Calculated properties

Crystal; Space group; System; Functional; Electron affinity (EA) [eV]
Rb2AgRhCl6; -; (10-10) film, about 12 Å thick (on the ordered crystal's own axes), with Cs for the outermost Rb; DFT (PBEsol); 3.28
tetragonal ordered Sr₀.₅Ca₀.₅Te₂ (100); P4/nbm, #125; 3.4-Å-thick slab; N12; 3.50
monoclinic In₃Se₂S₂ (110); C2/m, #12; 14.8-Å-thick slab; r2SCAN meta-GGA; 5.04
RbInPo; Cmcm; (001) surface, 11.0 Å film; HSE06 hybrid DFT; 2.68